Computed values

MnZn4Cd2 (I4/mmm, no. 139) / GGA-PBEsol (remark: not the ground state) / isotropic aggregate V_S: 2.568 km/s / θ_D from elastic constants: 337.6 K